* WTm₆O₁₂ (space group No. 148): r²SCAN+rVV10 average volume per atom 12.7 A^3/atom
* In₂C₃N₆ (space group No. 167): HSE06 hybrid DFT average volume per atom 14.2 A^3/atom